HfTi2NbN4 [Pmm2] was studied in r2SCAN+rVV10, where its mean density of states in a window of roughly ±0.2 eV centred on EF equals 0.430 states/eV per atom.

Ta3NbW2 [P4/mmm] was studied in optB88-vdW, where its mean density of states in a window of roughly ±0.2 eV centred on EF equals 0.987 states/eV per atom.